DFT results

r2SCAN predicts that the (100) surface of SrAu3Ge (P4/nmm) (ending in 2 Au over SrAuGe) has an E_vac − EF of 4.7 eV.

When Pd2Si (P-62m) is measured, the work function is 5.1 eV (approximate mid-value of reported values). r2SCAN predicts that the (100) facet of dipalladium silicide (P4/nmm, no. 129) (Pd2Si termination above Pd2Si) has an E_vac − EF of 4.6 eV.

r2SCAN gives the (001) facet of La2C2Cl (C2/c, no. 15) (a half-occupied layer of Cl termination above La) an E_vac − EF of 2.4 eV.

r2SCAN predicts that the (110) facet of β-Mn-type Mo3Co2N (a half-occupied layer of Mo2N2 termination above Mo) has an E_vac − EF of 4.2 eV.

r2SCAN predicts that the (010) surface of FePSe (P21/c) (ending in PSe over Fe) has an E_vac − EF of 4.7 eV.

r2SCAN predicts that the (01-12) facet of V-Cr-Ga compound V3Cr3Ga2 (R32, no. 155) (VCr termination above 2 Ga) has an E_vac − EF of 3.7 eV.

r2SCAN predicts that the (0001) facet of manganese germanide (Mn5Ge3) (P63/mcm, no. 193) (2 Mn termination above Mn3Ge3) has an E_vac − EF of 3.6 eV.

r2SCAN predicts that the (101) facet of HfGeS (P4/nmm, no. 129) (S termination above Ge) has an E_vac − EF of 4.8 eV.

r2SCAN predicts that the (111) facet of calcium indium nitride (Ca19In8N7) (Fm-3m, no. 225) (N termination above Ca6In3) has an E_vac − EF of 2.9 eV.

r2SCAN gives the (10-10) surface of TmAgSi (P-62m) (ending in half a plane of Ag over Si) an E_vac − EF of 4.2 eV.

r2SCAN gives the (11-23) surface of eta-Cu2In (P63/mmc) (ending in half a plane of CuIn over Cu) an E_vac − EF of 4.3 eV.

r2SCAN gives the (11-20) facet of plutonium ruthenium boride (PuRu3B2) (P6/mmm, no. 191) (2 Ru termination above PuRuB2) an E_vac − EF of 4.0 eV.

r2SCAN+rVV10 predicts that the (101) surface of Ba2SrSnO (Imma) (ending in half a plane of Sr over Ba2Sn2) has an E_vac − EF of 2.5 eV.

r2SCAN gives the (111) facet of antiperovskite Sc3InN (a half-occupied layer of N termination above Sc3In) an E_vac − EF of 4.2 eV.

r2SCAN gives the (10-11) surface of Ba3In2Al3 (P63/mmc) (ending in Ba (out of BaAl) over Ba, Al (out of BaAl) and Ba) an E_vac − EF of 2.1 eV.

r2SCAN gives the (101) facet of Gd-Mn-Al compound GdMn4Al8 (I4/mmm, no. 139) (GdMn2Al2 termination above Al) an E_vac − EF of 4.0 eV.

r2SCAN+rVV10 predicts that the (100) facet of Th3P4-type La3Te4 (a half-occupied layer of Te termination above La) has an E_vac − EF of 3.3 eV.

r2SCAN gives the (001) facet of Mo-Al compound MoAl4 (Cm, no. 8) (Al termination above Mo) an E_vac − EF of 4.2 eV.

r2SCAN+rVV10 gives the (100) surface of La4IrSe2S (P2/m) (ending in half a plane of SeS over La) an E_vac − EF of 4.2 eV.

r2SCAN predicts that the (102) surface of tetragonal Ba2YCu3O6 (P4/mmm) (ending in O (out of CuO2) over Y) has an E_vac − EF of 4.3 eV.

r2SCAN predicts that the (100) facet of copper iron tin sulfide (Cu6Fe2SnS8) (P-4m2, no. 115) (CuSnS2 termination above Cu2S2) has an E_vac − EF of 5.4 eV.

r2SCAN predicts that the (010) surface of Rh2GeSb (Pmc21) (ending in Ge over Rh) has an E_vac − EF of 4.4 eV.

r2SCAN predicts that the (101) facet of Y-Fe-Al compound YFe4Al8 (I4/mmm, no. 139) (YFe2Al2 termination above Al) has an E_vac − EF of 3.9 eV.

r2SCAN gives the (114) facet of strontium zinc germanide (Sr3Zn4Ge4) (Immm, no. 71) (Ge termination above Ge and SrZn) an E_vac − EF of 3.6 eV.